[r2SCAN+rVV10 with HSE06 band edges] bilayer with W0.75Mo0.25S2 on top of WSe2 (remark: this method failed a lab check: barrier for holes): VBO (WSe2 relative to W0.75Mo0.25S2) = 0.728 eV
[r2SCAN+rVV10 with HSE06 band edges] bilayer with GeBi2Te4 on top of GaS (remark: this method failed a lab check: barrier for holes): VBO (GaS relative to GeBi2Te4) = -1.448 eV
[r2SCAN+rVV10 with HSE06 band edges] bilayer with W0.5Mo0.5Se2 on top of MgAl2Se4 (remark: this method failed a lab check: barrier for holes): VBO (MgAl2Se4 relative to W0.5Mo0.5Se2) = 0.034 eV
[r2SCAN+rVV10 with HSE06 band edges] Sb2Te3 on ZrNCl (remark: this method failed a lab check: barrier for holes): VBO (ZrNCl relative to Sb2Te3) = -2.233 eV
[r2SCAN+rVV10 with HSE06 band edges] bilayer with WSSe on top of PtSeTe (remark: this method failed a lab check: barrier for holes): VBO (PtSeTe relative to WSSe) = 0.384 eV